DFT results

MACE-MPA-0 (machine-learned potential) predicts that CaIn2SnO6 (R3) has a ΔH_f of -2.1 eV per atom.